Task: estimate the HSE06 on r2SCAN geometries result for an O atom (bonded to 2 Ga and 2 Zn; to 2 Ga and 1 Zn without the defect; 3.02 Å from the defect) at interstitial H (charge -1; as a hydroxyl; nearest metals Ga at 2.4 Å, Zn at 2.4 Å, Zn at 2.6 Å, Zn at 2.7 Å and Zn at 2.9 Å) in amorphous 2:1:2 indium-gallium-zinc oxide (remark: such values missed their lab check; a learned potential made the glass; metals trap two of the electrons, and in HSE06 such forms are almost never as stable as charge +1; includes a lasting rearrangement of the glass).
Answer: quadrupole coupling C_Q of ¹⁷O 4.12 MHz

Q: What does LAK on r2SCAN geometries give for an O atom (bonded to 1 In and 2 Ga; 3.04 Å from the defect) at interstitial H (charge -1; as a hydroxyl; nearest metals Ga at 2.4 Å, Zn at 2.6 Å, In at 2.8 Å, In at 2.9 Å and Ga at 3.2 Å) in amorphous 1:4:1 indium-gallium-zinc oxide (remark: such values missed their lab check; a learned potential made the glass; metals trap two of the electrons, and in HSE06 such forms are almost never as stable as charge +1)?
A: The quadrupole coupling C_Q of ¹⁷O is 5.30 MHz.

Q: What does r²SCAN give for an O atom (bonded to 1 In, 1 Ga and 2 Zn; 2.42 Å from the defect) at an O vacancy holding two H (charge 0; as two H on metals; the missing O was bonded to 2 Ga and 1 Zn; nearest metals Zn at 1.7 Å, Ga at 2.0 Å, Ga at 2.7 Å, Zn at 2.8 Å and Zn at 3.5 Å) in amorphous InGaZnO4 of low density (5.24 g/cm³) (remark: such values missed their lab check; a learned potential made the glass; includes a lasting rearrangement of the glass)?
A: The quadrupole coupling C_Q of ¹⁷O is 1.20 MHz and the field-gradient asymmetry η is 0.63.

Task: estimate the LAK on r2SCAN geometries result for an O atom (bonded to 2 In and 1 Zn; 2.67 Å from the defect) at an O vacancy (charge +2; the missing O was bonded to 4 In; nearest metals In at 2.3 Å, In at 2.3 Å, In at 2.6 Å, In at 2.6 Å and In at 3.3 Å) in amorphous 4:2:3 indium-gallium-zinc oxide (remark: such values missed their lab check; a learned potential made the glass).
Answer: quadrupole coupling C_Q of ¹⁷O 4.85 MHz